Computed values

Calculations on thermal atomic layer deposition of Ir by sequential exposure of Ir(111) to (η⁵-C₅H₄Et)Ir(η⁴-1,3-C₆H₈) and H2O2 (doses: 10 Pa for 2 s then 100 Pa for 10 s, with 5 s purges, chd: 1,3-cyclohexadiene) with a mean-field microkinetic model on rev-vdW-DF2 (worse than guessing on published processes) (remark: this model missed its lab check; the model has no sink for the precursor's carbon, so any that stays limits growth; etching; that may be false, as this functional puts deposition too far uphill; the outcome rests on a by-product's vapour pressure, which is very unsure; etching may be this functional's error) yield a net Ir growth per cycle at 400 °C of -5.2 atoms/nm². Calculations on thermal atomic layer deposition of IrSi on the silicon-terminated IrSi(011) surface (lattice parameters b < a < c) from IrCl(CO)3 followed by SiH4 and then H2 (doses: 10 Pa for 2 s then 100 Pa for 10 s then 100 Pa for 10 s, with 5 s purges) with a mean-field microkinetic model on optB88-vdW//rev-vdW-DF2 (worse than guessing on published processes) (remark: this model missed its lab check; growth from the precursor alone may be false; the model has no sink for the precursor's carbon, so any that stays limits growth; some by-products' volatility is assumed; unlimited, CVD-like growth from an endless supply of gas, off the film's composition; the amount may depend on the film's assumed reach) yield a net Ir growth per cycle at 400 °C of 65 atoms/nm² and a net Si growth per cycle at 400 °C of 110 atoms/nm².